{"formula": "MgAlCrS4", "sg": "Imma", "xc": "r2SCAN and PBEsol+U", "static dielectric constant": 11}
{"formula": "monoclinic silver copper fluoride AgCuF₄", "sg": "P2₁/c", "xc": "PBEsol+U", "static dielectric constant": 7}